Simulation summary

With PET-OMat-S (machine-learned potential), we obtain for SnSi<sub>2</sub>Ge<sub>3</sub> (space group P3m1, no. 156) (remark: without LO-TO splitting) a highest optical phonon frequency at Γ of 377 cm⁻¹.
Calculations on a (110) slab of fluorite-type platinum dialuminide (space group Fm-3m, no. 225) (film 12.5 angstroms in thickness) with r²SCAN yield a calculated bandgap of 0.00 eV. In experiments on bulk PtAl2 (Fm-3m), the band gap is 0 eV (a metal, no gap).
Calculations on neutral Ag<sub>S</sub> in lanthanum silver oxysulfide (space group P4/nmm, no. 129) (32-atom supercell, referenced to the pure elements) with SevenNet-l3i5 (machine-learned potential) yield a defect formation energy of 2.75 eV.
Calculations on neutral As<sub>P</sub> (site 5 of 5) in B<sub>6</sub>P<sub>5</sub>As (space group Cm, no. 8) (36-atom supercell, referenced to the pure elements) with SCAN (remark: doubtful: it includes the strain energy of another functional's geometry) yield a defect formation energy of 0.88 eV.